| Crystal | Symmetry | Case | Method | Result |
|---|---|---|---|---|
| In4HgSeTe2 | P2/m | at 1 GPa | HSEsol | calculated band gap Eg 0.00 eV |
| Li2AgAuS2 | C2/m | - | PBEsol | V/N 18.5 Å³ per atom |
| W3Cr | Pm-3n | - | PET-OMAD-S (machine-learned potential) | polycrystalline longitudinal elastic wave velocity vl 5.296 km/s; aggregate shear-wave velocity VS 2.847 km/s; Debye temperature from elastic constants 385.0 K |
| LuTaC2 | R-3m | - | PBEsol | bulk modulus B 235 GPa |